Calculations on an ordered alloy with yttrium at a site fraction x = 1/6 on the aluminum sublattice of AlN (P6₃mc, No. 186) (B4 parent lattice, cell formula Al₅YN₆, cell symmetry P31m, total charge 0, tensile axis [0001], uniaxial stress conditions) with DFT-r2SCAN yield a true stress σ at a tensile strain of 14.3% of 32.9 GPa, a true stress σ at a tensile strain of 15% of 32.7 GPa, a true stress σ at a tensile strain of 15.6% of 32.3 GPa and a true stress σ at a tensile strain of 16.2% of 29.9 GPa.

Calculations on Nb (Im-3m) (in tension along [110], other stresses relaxed) with RPBE yield a true stress σ at a tensile strain of 1% of 0.58 GPa, a true stress σ at a tensile strain of 2.5% of 1.33 GPa, a true stress σ at a tensile strain of 5% of 3.05 GPa, a true stress σ at a tensile strain of 7.5% of 5.85 GPa, a true stress σ at a tensile strain of 10% of 8.85 GPa and a true stress σ at a tensile strain of 12.5% of 11.9 GPa.

Calculations on Ru (P6₃/mmc, No. 194) (stretched along [21̄1̄0] with all other stress components relaxed to a constant 4 GPa hydrostatic pressure, stress and strain in excess of their hydrostatic values) with DFT-PBEsol yield a true stress σ at a tensile strain of 1% of 5.25 GPa, a true stress σ at a tensile strain of 2.5% of 12.3 GPa, a true stress σ at a tensile strain of 5% of 21.9 GPa, a true stress σ at a tensile strain of 7.5% of 28.6 GPa, a true stress σ at a tensile strain of 10% of 32.6 GPa and a true stress σ at a tensile strain of 12.5% of 33.6 GPa.

With RPBE, we obtain for Ta (Im3̄m, No. 229) (stretched along [100] with all other stress components relaxed to a constant 8 GPa hydrostatic pressure, stress and strain in excess of their hydrostatic values) a true stress σ at a tensile strain of 15% of 14.1 GPa, a true stress σ at a tensile strain of 16.6% of 14.3 GPa, a true stress σ at a tensile strain of 17.5% of 14.3 GPa, a true stress σ at a tensile strain of 18.1% of 14.1 GPa, a true stress σ at a tensile strain of 18.8% of 13.6 GPa and a true stress σ at a tensile strain of 20% of 12.7 GPa.

With RPBE, we obtain for an ordered alloy with germanium at a site fraction x = 1/2 on the silicon sublattice of Si (Fd3̄m, No. 227) (F4̄3m SiGe cell, zero net charge, [111] tensile loading, transverse and shear stresses relaxed) a true stress σ at a tensile strain of 15% of 14.2 GPa, a true stress σ at a tensile strain of 17.5% of 14.4 GPa and a true stress σ at a tensile strain of 20% of 14.1 GPa.

With DFT-r2SCAN, we obtain for NiAl (Pm3̄m, No. 221) (stretched along [111], otherwise unconstrained) a true stress σ at a tensile strain of 1% of 3.04 GPa, a true stress σ at a tensile strain of 2.5% of 7.13 GPa, a true stress σ at a tensile strain of 5% of 12.8 GPa, a true stress σ at a tensile strain of 7.5% of 17.2 GPa, a true stress σ at a tensile strain of 10% of 20.5 GPa and a true stress σ at a tensile strain of 12.5% of 22.8 GPa.

Calculations on NbN (Fm3̄m, No. 225) (stretched along [100], otherwise unconstrained) with RPBE (remark: in r2SCAN the structure is unstable, or nearly so, even before it's strained) yield a true stress σ at a tensile strain of 15% of 24.6 GPa.

With DFT-PBEsol, we obtain for Ge (Fd-3m) (in tension along [111], other stresses relaxed) a true stress σ at a tensile strain of 1% of 1.36 GPa, a true stress σ at a tensile strain of 2.5% of 3.28 GPa, a true stress σ at a tensile strain of 5% of 6.24 GPa, a true stress σ at a tensile strain of 7.5% of 8.77 GPa, a true stress σ at a tensile strain of 10% of 10.7 GPa and a true stress σ at a tensile strain of 12.5% of 12.2 GPa.

With DFT-r2SCAN, we obtain for ZrN (Fm3̄m, No. 225) (stretched along [100], otherwise unconstrained) (remark: past the first instability in r2SCAN) a true stress σ at a tensile strain of 10% of 29.1 GPa, a true stress σ at a tensile strain of 12.5% of 30.1 GPa and a true stress σ at a tensile strain of 15% of 29.3 GPa.

With RPBE, we obtain for Si₃N₄ (P6₃/m, No. 176) (β-Si₃N₄ type, [101̄1] tension, other stress components relaxed) a true stress σ at a tensile strain of 15% of 43.6 GPa, a true stress σ at a tensile strain of 17.5% of 48.9 GPa, a true stress σ at a tensile strain of 20% of 53.0 GPa, a true stress σ at a tensile strain of 22.5% of 55.0 GPa and a true stress σ at a tensile strain of 25% of 54.5 GPa.

With DFT-r2SCAN, we obtain for BAs (F4̄3m, No. 216) (stretched along [100], otherwise unconstrained) a true stress σ at a tensile strain of 30% of 52.3 GPa, a true stress σ at a tensile strain of 32.5% of 52.5 GPa, a true stress σ at a tensile strain of 35% of 52.1 GPa and a true stress σ at a tensile strain of 37.5% of 51.0 GPa.

Calculations on TaN (P6̄m2, No. 187) (WC prototype, [0001] tensile loading, all other stresses zero) with DFT-PBEsol (remark: past the first instability in r2SCAN) yield a true stress σ at a tensile strain of 17.5% of 93.9 GPa, a true stress σ at a tensile strain of 20% of 101.3 GPa, a true stress σ at a tensile strain of 22.5% of 107.3 GPa, a true stress σ at a tensile strain of 25% of 112.2 GPa, a true stress σ at a tensile strain of 27.5% of 115.7 GPa and a true stress σ at a tensile strain of 30% of 117.7 GPa.

Calculations on Mo (Im3̄m, No. 229) (stretched along [111], otherwise unconstrained) with RPBE yield a true stress σ at a tensile strain of 1% of 2.45 GPa, a true stress σ at a tensile strain of 2.5% of 5.85 GPa, a true stress σ at a tensile strain of 5% of 10.7 GPa, a true stress σ at a tensile strain of 7.5% of 14.9 GPa, a true stress σ at a tensile strain of 10% of 18.3 GPa and a true stress σ at a tensile strain of 12.5% of 20.8 GPa.

With DFT-r2SCAN, we obtain for RuAl (Pm3̄m, No. 221) (relaxed [100] tensile loading at a fixed hydrostatic pressure of −2 GPa, stress and strain measured from equilibrium at that pressure) a true stress σ at a tensile strain of 15% of 24.9 GPa, a true stress σ at a tensile strain of 16.4% of 25.7 GPa, a true stress σ at a tensile strain of 17.5% of 25.2 GPa, a true stress σ at a tensile strain of 18.1% of 24.5 GPa, a true stress σ at a tensile strain of 18.8% of 23.6 GPa and a true stress σ at a tensile strain of 20% of 22.1 GPa.

Calculations on Ir (Fm3̄m, No. 225) (stretched along [100] with all other stress components relaxed to a constant 8 GPa hydrostatic pressure, stress and strain in excess of their hydrostatic values) with DFT-PBEsol yield a true stress σ at a tensile strain of 1% of 5.28 GPa, a true stress σ at a tensile strain of 2.5% of 12.9 GPa, a true stress σ at a tensile strain of 5% of 24.6 GPa, a true stress σ at a tensile strain of 7.5% of 34.6 GPa and a true stress σ at a tensile strain of 10% of 42.7 GPa.

Calculations on SrTiO3 (Pm-3m) (cubic perovskite structure, in tension along [110], other stresses relaxed) with DFT-PBEsol (remark: in r2SCAN the structure is unstable, or nearly so, even before it's strained) yield a true stress σ at a tensile strain of 30% of 50.9 GPa, a true stress σ at a tensile strain of 32.5% of 52.6 GPa, a true stress σ at a tensile strain of 35% of 53.4 GPa, a true stress σ at a tensile strain of 37.5% of 53.8 GPa, a true stress σ at a tensile strain of 40% of 54.0 GPa and a true stress σ at a tensile strain of 42.5% of 54.2 GPa.

Calculations on Al (Fm3̄m, No. 225) (stretched along [110], otherwise unconstrained) with DFT-r2SCAN yield a true stress σ at a tensile strain of 1% of 1.08 GPa, a true stress σ at a tensile strain of 2.5% of 2.51 GPa, a true stress σ at a tensile strain of 5% of 4.44 GPa, a true stress σ at a tensile strain of 7.5% of 5.61 GPa, a true stress σ at a tensile strain of 10% of 6.13 GPa and a true stress σ at a tensile strain of 12.5% of 6.28 GPa.

Calculations on CoSi2 (Fm-3m) (fluorite-type structure, in uniaxial strain normal to (110), lateral lattice held) with DFT-PBEsol yield a true stress σ at a tensile strain of 1.2% of 3.64 GPa, a true stress σ at a tensile strain of 3% of 8.78 GPa, a true stress σ at a tensile strain of 6% of 16.4 GPa, a true stress σ at a tensile strain of 9% of 22.5 GPa and a true stress σ at a tensile strain of 12% of 26.5 GPa.

With DFT-r2SCAN, we obtain for SiC (P6₃mc, No. 186) (4H phase, strain applied normal to the (0001) plane with in-plane lattice vectors fixed) a true stress σ at a tensile strain of 16.5% of 47.2 GPa and a true stress σ at a tensile strain of 18% of 45.3 GPa.

Calculations on Rh (Fm3̄m, No. 225) (stretched along [210], otherwise unconstrained) with RPBE yield a true stress σ at a tensile strain of 1% of 3.29 GPa, a true stress σ at a tensile strain of 2.5% of 7.77 GPa, a true stress σ at a tensile strain of 5% of 13.9 GPa, a true stress σ at a tensile strain of 7.5% of 17.9 GPa, a true stress σ at a tensile strain of 8.8% of 18.9 GPa and a true stress σ at a tensile strain of 10% of 19.4 GPa.

With DFT-r2SCAN, we obtain for TiAl (P4/mmm, No. 123) (L10 structure, in tension along [001], other stresses relaxed) (remark: past the first instability in r2SCAN) a true stress σ at a tensile strain of 20% of 23.3 GPa, a true stress σ at a tensile strain of 22.5% of 25.5 GPa, a true stress σ at a tensile strain of 25% of 27.3 GPa, a true stress σ at a tensile strain of 27.5% of 28.7 GPa, a true stress σ at a tensile strain of 30% of 29.8 GPa and a true stress σ at a tensile strain of 32.5% of 30.5 GPa.

With DFT-r2SCAN, we obtain for GaN (P6₃mc, No. 186) (wurtzite phase, strained uniaxially along the (112̄0) normal, zero transverse strain) a true stress σ at a tensile strain of 1.2% of 4.15 GPa, a true stress σ at a tensile strain of 3% of 10.1 GPa, a true stress σ at a tensile strain of 6% of 18.8 GPa, a true stress σ at a tensile strain of 9% of 25.8 GPa, a true stress σ at a tensile strain of 12% of 31.5 GPa and a true stress σ at a tensile strain of 15% of 35.9 GPa.

Calculations on C (Fd-3m) (in tension along [210], other stresses relaxed) with RPBE (remark: past the first instability in r2SCAN) yield a true stress σ at a tensile strain of 20% of 117.0 GPa, a true stress σ at a tensile strain of 22.5% of 119.2 GPa, a true stress σ at a tensile strain of 25% of 118.9 GPa and a true stress σ at a tensile strain of 27.5% of 116.2 GPa.

With DFT-r2SCAN, we obtain for MgO (Fm3̄m, No. 225) (stretched along [110], otherwise unconstrained) (remark: past the first instability in r2SCAN) a true stress σ at a tensile strain of 32.5% of 34.4 GPa.

With DFT-r2SCAN, we obtain for Cu (Fm3̄m, No. 225) (stretched along [110], otherwise unconstrained) a true stress σ at a tensile strain of 1% of 1.46 GPa, a true stress σ at a tensile strain of 2.5% of 3.15 GPa, a true stress σ at a tensile strain of 5% of 4.94 GPa, a true stress σ at a tensile strain of 6.2% of 5.30 GPa, a true stress σ at a tensile strain of 7.5% of 5.41 GPa and a true stress σ at a tensile strain of 8.8% of 5.25 GPa.

With RPBE, we obtain for W (Im3̄m, No. 229) (relaxed [111] tensile loading at a fixed hydrostatic pressure of −2 GPa, stress and strain measured from equilibrium at that pressure) a true stress σ at a tensile strain of 15% of 29.8 GPa, a true stress σ at a tensile strain of 17.5% of 32.6 GPa, a true stress σ at a tensile strain of 20% of 34.8 GPa, a true stress σ at a tensile strain of 22.5% of 36.4 GPa, a true stress σ at a tensile strain of 25% of 37.0 GPa and a true stress σ at a tensile strain of 27.5% of 36.0 GPa.

Calculations on CaF₂ (Fm3̄m, No. 225) (CaF2 prototype, tensile axis ∥ [100], all other σij = 0) with DFT-r2SCAN (remark: past the first instability in r2SCAN) yield a true stress σ at a tensile strain of 57.5% of 40.9 GPa and a true stress σ at a tensile strain of 60% of 40.5 GPa.

Calculations on TiN (Fm3̄m, No. 225) (stretched along [111] with all other stress components relaxed to a constant 4 GPa hydrostatic pressure, stress and strain in excess of their hydrostatic values) with DFT-PBEsol (remark: past the first instability in r2SCAN) yield a true stress σ at a tensile strain of 17.5% of 69.2 GPa, a true stress σ at a tensile strain of 20% of 77.1 GPa, a true stress σ at a tensile strain of 22.5% of 84.2 GPa, a true stress σ at a tensile strain of 25% of 90.7 GPa, a true stress σ at a tensile strain of 27.5% of 96.6 GPa and a true stress σ at a tensile strain of 30% of 101.8 GPa.

Calculations on GaAs (F4̄3m, No. 216) (strained along the (100) plane normal, no lateral cell relaxation) with DFT-r2SCAN yield a true stress σ at a tensile strain of 36% of 20.3 GPa, a true stress σ at a tensile strain of 39% of 20.0 GPa and a true stress σ at a tensile strain of 42% of 19.5 GPa.

Calculations on TaAl3 (I4/mmm) (D022 structure, in tension along [110], other stresses relaxed) with RPBE yield a true stress σ at a tensile strain of 15% of 20.9 GPa, a true stress σ at a tensile strain of 17.5% of 21.3 GPa, a true stress σ at a tensile strain of 20% of 20.9 GPa and a true stress σ at a tensile strain of 22.5% of 19.8 GPa.

Calculations on Fe (Im3̄m, No. 229) (stretched along [100], otherwise unconstrained) with RPBE (remark: functionals differ widely for this metal) yield a true stress σ at a tensile strain of 1% of 1.50 GPa, a true stress σ at a tensile strain of 2.5% of 3.27 GPa, a true stress σ at a tensile strain of 5% of 5.44 GPa, a true stress σ at a tensile strain of 7.5% of 7.32 GPa, a true stress σ at a tensile strain of 10% of 8.35 GPa and a true stress σ at a tensile strain of 11.2% of 8.40 GPa.

Calculations on InP (F-43m) (in tension along [110], other stresses relaxed) with DFT-r2SCAN yield a true stress σ at a tensile strain of 26.2% of 11.2 GPa and a true stress σ at a tensile strain of 27.5% of 10.8 GPa.